Simulation summary

cristobalite-like germanium diselenide (#122), phosphorus atom occupying a germanium lattice site, μi = μi(pure element) for every species by HSE06 (remark: not checked against measurements) => energy of defect formation with the Fermi level at the gap centre 1.24 eV, favored charge state for the Fermi level at the gap center 1 e, formation energy E_f of the defect with charge +1 for a Fermi level at the top of the valence band 0.01 eV, formation energy E_f of the defect with charge -1 for a Fermi level at the top of the valence band 3.25 eV
amorphous SiO2 with 4.1 OH per nm², reaction [C2F3O2]* + Ru(EtCp)2 → EtCp* + [C2F3O2]Ru(EtCp) (Ru(EtCp)2 = bis(ethylcyclopentadienyl)ruthenium) at a full inhibitor layer of CF3COOH (bound by CF3COOH + OH* → C2O2F3* + H2O; 3.4 per nm²), 1.45 nm² cell, gas at 10 Pa by transition-state theory on ωB97M-V//r2SCAN+rVV10 (remark: not checked against measurements; crowded by its periodic images; from a constrained structure, not a true saddle; one patch of a glass that a learned potential made; the slab has a lower form; with estimated vibrations) => log₁₀ of the net reaction rate per surface site (s⁻¹) at 150 °C, side reactions ignored -37.7, log₁₀ of the net reaction rate per surface site (s⁻¹) at 250 °C, side reactions ignored -31.1, log₁₀ of the net reaction rate per surface site (s⁻¹) at 350 °C, side reactions ignored -26.6
gas-phase reaction Zn(CH3)2 + CH3OH → Zn(CH3O)(CH3) + CH4 by transition-state theory with Eckart tunneling on ωB97M-V//ωB97X-D3(BJ) (remark: this method missed its lab check on rates) => decadic logarithm of the fraction of reactive collisions in the infinite-pressure limit at 100 °C -12.9, decadic logarithm of the fraction of reactive collisions in the infinite-pressure limit at 200 °C -11.1, decadic logarithm of the fraction of reactive collisions in the infinite-pressure limit at 300 °C -9.9, decadic logarithm of the fraction of reactive collisions in the infinite-pressure limit at 400 °C -9.0
gas-phase dissociative electron attachment e⁻ + AlH2(tBu) → AlH(tBu) + H⁻ by B2GP-PLYP-D3(BJ)//ωB97X-D3(BJ) (remark: not checked against measurements) => thermochemical threshold Eth(0 K) 2.97 eV
bare (0001) face of ruthenium, (1,3-cyclohexadiene)(p-cymene)ruthenium adsorbed on a full inhibitor layer of butanethiol (bound by BuSH → C4H9S* + ½ H2; 5.7 per nm²), 10 Pa gas pressure, 1.57 nm² cell by transition-state theory on optB88-vdW//r2SCAN+rVV10 (remark: not checked against measurements; with estimated vibrations) => log10 of the equilibrium fractional coverage of the molecular (non-dissociated) precursor state at 250 °C, ignoring its reactions -7.3
a-GaZnO (Ga:Zn = 1:2), Zn atom (bonded to 5 O; 2.93 Å from the defect) at interstitial H (charge +1; as a hydroxyl; nearest metals Ga at 2.4 Å, Zn at 2.4 Å, Zn at 2.4 Å, Zn at 2.7 Å and Zn at 2.9 Å) by r2SCAN (remark: such values missed their lab check; a learned potential made the glass; includes a lasting rearrangement of the glass) => ⁶⁷Zn NMR quadrupolar coupling parameter C_Q -29.1 MHz, asymmetry parameter of the nuclear quadrupole interaction 0.51
amorphous In-Ga-Zn oxide (In:Ga:Zn = 4:2:3), O atom (neighbours Zn at 2.04 Å (which has 3 O), Zn at 2.08 Å (4 O), In at 2.19 Å (6 O), In at 2.22 Å (6 O); 2.57 Å from the defect) at an O vacancy holding one H (charge -1; as H on metal; the missing O was bonded to 2 In and 2 Zn; nearest metals Zn at 1.8 Å, Zn at 1.9 Å, In at 2.1 Å, In at 2.5 Å and Zn at 3.6 Å) by r2SCAN ΔSCF (remark: not checked against measurements; a learned potential made the glass; it may ionize in a larger cell; metals trap two of the electrons, and in HSE06 such forms are almost never as stable as charge +1; without the cell's charged background, about 0.2 eV higher per unit of positive charge) => ΔEB(O 1s) with respect to the pristine-film O average -0.51 eV
wurtzite AlN with hafnium substituted on 6.25% of cation sites and a compensating cation-vacancy concentration of 2.08% of cation sites, (0001) film, +2% biaxial strain, one Al44Hf3N48 SQS, single-domain by r2SCAN (remark: the same calculation in r2SCAN+rVV10 missed its lab check) => piezoelectric strain coefficient d33,f of a clamped thin film, normal to the film plane 7.98 pm/V
dissociative electron capture by gaseous SiF2I to give SiFI + F⁻ by B2GP-PLYP-D3(BJ)//ωB97X-D3(BJ) (remark: not checked against measurements) => thermochemical threshold Eth(0 K) 1.32 eV
amorphous HfO2 surface with an F coverage of 6.7 nm⁻², reaction Hf(CH3)* + F* + CH4(g) → Hf(CH3)2* + HF(g) at a top Hf atom (originally bonded to 5 F and 1 O), 1.19 nm² supercell by HSE06-D3(BJ)//r2SCAN+rVV10 (remark: not checked against measurements; a state may be metastable; one patch of a glass that a learned potential made; the surface is metastable, as it has a lower form) => energy change on ligand uptake 2.57 eV
reaction Co(acac)* + H* → Co* + Hacac* on Al/Co-terminated CoAl(110), Hacac: acetylacetone (enol), acac: acetylacetonate by rev-vdW-DF2 (remark: this method missed its lab check; the program warned about an electronic state; only an estimate, as no saddle converged) => energy barrier measured from the isolated adsorbed reactants 2.33 eV
Ge (germanium) (#227), aluminum replacing germanium at the Shockley partial of 90° character, Burgers vector 1/6⟨112⟩, line along ⟨110⟩, glide plane (111), core structure: glide set, with the double-period reconstruction, one defect per 16.1 Å of line by r2SCAN (remark: this method missed its lab check in Si) => dislocation binding energy of the defect with charge -1, positive if attractive 0.32 eV
fluorinated beta-Ga2O3(010), 11.6 F/nm², reaction Ga* + F* + Al(CH3)3(g) → Ga(CH3)* + AlF(CH3)2(g) at a top Ga atom (originally bonded to 3 F and 2 O), 1.37 nm² supercell by RPBE//r2SCAN+rVV10 (remark: not checked against measurements; the surface is metastable, as it has a lower form) => energy change on ligand uptake -1.49 eV
the first intermediate in the aqueous cleavage of the Si-O bond of Si(OSiH3)(OH)2-OSiH3 (a cluster model of SiO2) by HF with acetic acid, 3 further explicit waters, etchant at 1 mol/L, its parts already together, associative path; at this point: adduct by ωB97M-V/SMD//B3LYP-D4 => Wiberg bond index of the Si–O bond to the leaving group 0.51, net atomic charge of the silicon centre from intrinsic atomic orbitals 1.90 e, leaving-oxygen IAO charge -1.00 e, Si-F WBO (newly formed bond) 0.49
gas-phase dissociative ionization e⁻ + Rh(EtCp)(C2H4) → Rh(C2H4) + EtCp⁺ + 2 e⁻ by PBE0-D3(BJ)//ωB97X-D3(BJ) (remark: not checked against measurements; a ground state's spin is unsure) => thermochemical threshold Eth(0 K) 10.97 eV
InGaZnO4 (amorphous, low density, 5.53 g/cm³), O atom (bonded to 2 In and 2 Zn; 3.04 Å from the defect) at an O vacancy holding two H (charge 0; as two H on metals; the missing O was bonded to 1 In and 2 Ga; nearest metals Ga at 1.6 Å, In at 2.2 Å, Ga at 2.5 Å, Zn at 2.9 Å and Ga at 3.6 Å) by LAK on r2SCAN geometries (remark: such values missed their lab check; a learned potential made the glass) => ¹⁷O quadrupolar coupling constant C_Q -4.29 MHz